Computed values

DFT-HSE06 run on ZrSiO4 in #141, Cd_Si (remark: this charge state isn't settled) finished: distance from the Cd atom to its nearest neighbour, O (charge +3) = 2.03 Å, displacement of the Cd atom from the lattice site (charge +3) = 1.79 Å